We ran LDA on a free-standing 2D crystal of monoclinic In3GaTe2Se2 (space group Pm, monoclinic) (1 monolayer) (remark: doubtful: it includes the strain energy of another functional's geometry) and found that its ΔH_f is -0.32 eV/atom. When tetragonal Ti2Rh (space group I4/mmm, tetragonal) is calculated with r2SCAN+D3(BJ)-ATM, the ΔH_f is -0.68 eV/atom. We ran r2SCAN+SOC on tetragonal LaRh4Ge2 (space group P42/mnm, tetragonal) (remark: doubtful: it includes the strain energy of another functional's geometry) and found that its ΔH_f is -0.72 eV/atom. We ran LDA on rhombohedral Ga3AlP3Sb (space group R3m, rhombohedral) (remark: doubtful: it includes the strain energy of another functional's geometry) and found that its ΔH_f is -0.32 eV/atom. We ran SevenNet-l3i5 (machine-learned potential) on tetragonal Mn2FeNi (space group I-4m2, tetragonal) (remark: doubtful: it relaxed to a cell whose proportions differ from the given one's by over 8%) and found that its ΔH_f is -0.04 eV/atom. We ran MACE-MPA-0 (machine-learned potential) on Ba4Cu8TeSe7 (space group Pm) and found that its ΔH_f is -0.86 eV/atom. When monoclinic AuCoS2 (space group P2/c, monoclinic) is calculated with r2SCAN+rVV10, the ΔH_f is -0.44 eV/atom. We ran OFR2 on monoclinic Y4HfZrC6 (space group C2/m, monoclinic) (remark: doubtful: it includes the strain energy of another functional's geometry) and found that its ΔH_f is -0.49 eV/atom. We ran HSE06 on rhombohedral Zr3ON (space group R3c, rhombohedral) (remark: doubtful: it includes the strain energy of another functional's geometry) and found that its ΔH_f is -1.90 eV/atom. When hexagonal CePtIn (space group P-62m, hexagonal) is calculated with OFR2 (remark: doubtful: it includes the strain energy of another functional's geometry), the ΔH_f is -0.96 eV/atom. When tetragonal Y2NiN2 (space group I4/mmm, tetragonal) is calculated with r2SCAN, the ΔH_f is -1.49 eV/atom. We ran r2SCAN+D3(BJ)-ATM on Hf2N2Se (space group P63/mmc) and found that its ΔH_f is -1.94 eV/atom. When InAuNiSn (space group C2/m) is calculated with vdW-DF-cx (remark: doubtful: it includes the strain energy of another functional's geometry), the ΔH_f is -0.13 eV/atom. In experiments on ZnSnAs2 (I-42d), the formation enthalpy is -58.6 kJ/mol. We ran PBEsol on chalcopyrite ZnSnAs2 (space group I-42d) and found that its ΔH_f is -0.15 eV/atom. We ran r2SCAN+rVV10 on tetragonal LaPd2GaGe (space group P4/nmm, tetragonal) and found that its ΔH_f is -0.90 eV/atom. When monoclinic gallium niobate (GaNbO4) (space group C2/m, monoclinic) is calculated with PBEsol, the ΔH_f is -2.45 eV/atom. We ran r2SCAN on tetragonal RuIrCuAl (space group P4mm, tetragonal) and found that its ΔH_f is -0.21 eV/atom. When BaPb2Nb2O8 (space group R3m) is calculated with MACE-MPA-0 (machine-learned potential), the ΔH_f is -2.35 eV/atom. We ran PET-OMat-S (machine-learned potential) on ZnMoN2 (space group P63mc) and found that its ΔH_f is -0.35 eV/atom. We ran MACE-MPA-0 (machine-learned potential) on triclinic Lu4Zr3O12 (space group P1, triclinic) and found that its ΔH_f is -3.72 eV/atom. When cubic TaRhCuGa (space group F-43m, cubic) is calculated with rMS-RPBEl (remark: doubtful: it includes the strain energy of another functional's geometry), the ΔH_f is -0.36 eV/atom. We ran TPSS on monoclinic BaSn2Te3 (space group C2/c, monoclinic) (remark: doubtful: it includes the strain energy of another functional's geometry) and found that its ΔH_f is -0.80 eV/atom. We ran vdW-DF-cx on PdSe2 (space group Pa-3) (remark: doubtful: it includes the strain energy of another functional's geometry) and found that its ΔH_f is -0.27 eV/atom. We ran SevenNet-l3i5 (machine-learned potential) on cubic Zr3InC (space group Pm-3m, cubic) and found that its ΔH_f is -0.61 eV/atom. When monoclinic CaYO4 (space group Cm, monoclinic) is calculated with SOGGA (remark: doubtful: it includes the strain energy of another functional's geometry), the ΔH_f is -2.42 eV/atom. When Ba6NO3F2 (space group C2/m) is calculated with PBEsol, the ΔH_f is -2.37 eV/atom. We ran r2SCAN+rVV10 on cubic VMnRuZn (space group F-43m, cubic) (remark: doubtful) and found that its ΔH_f is -0.24 eV/atom. We ran WC on cubic HfCu2In (space group Fm-3m, cubic) (remark: doubtful: it includes the strain energy of another functional's geometry) and found that its ΔH_f is -0.19 eV/atom. We ran mBEEF on tetragonal YCuBi2 (space group P4/nmm, tetragonal) (remark: doubtful: it includes the strain energy of another functional's geometry) and found that its ΔH_f is -0.51 eV/atom. We ran PET-OMAD-S (machine-learned potential) on tetragonal CaMgAg5 (space group I-4m2, tetragonal) and found that its ΔH_f is -0.22 eV/atom. When rhombohedral AgBC4P3N (space group R3m, rhombohedral) is calculated with HSE06, the ΔH_f is 0.79 eV/atom. When PtAgF6 (space group P-31c) is calculated with LDA (remark: doubtful: it includes the strain energy of another functional's geometry), the ΔH_f is -1.43 eV/atom.